First-principles data

Within VASP (PBEsol, Makov-Payne), three-coordinated O vacancy next to the Sn dopant in HfO₂ (Δμ(O) = −2 eV) is found to have a depth of the first electron of 1.80 eV, an optical depth of the first electron of 3.15 eV and a binding energy of 0.393 eV.